First-principles data

## C₁₆H₄Cl₄N₄ (P1̄, No. 2)
HSE06+D3(BJ) results
calculated band gap: 2.34 eV